Computed values

| Crystal | Case | Theory | Remark | Log10 of the defect's diffusivity in cm²/s (at 100 °C, Fermi level at the conduction band minimum, with trapping at charge 0) | Log10 of the defect's diffusivity in cm²/s (at 200 °C, Fermi level at the conduction band minimum, with trapping at charge 0) | Log10 of the defect's diffusivity in cm²/s (at 300 °C, Fermi level at the conduction band minimum, with trapping at charge 0) | Log10 of the defect's diffusivity in cm²/s (at 400 °C, Fermi level at the conduction band minimum, with trapping at charge 0) |
|---|---|---|---|---|---|---|---|
| vacant O site in amorphous InGaZnO<sub>4</sub> (270 K/ps quench) | 168-atom sample no. 6 | r2SCAN + transition-state theory | a learned potential made the glass; not checked against measurements | -18.9 | -14.9 | -12.4 | -10.7 |